PH2 adsorbed on the Rh(100) surface; rev-vdW-DF2; shortest bond from adsorbate P to surface Rh 2.25 Å; P-H bond length within the adsorbate 1.42 Å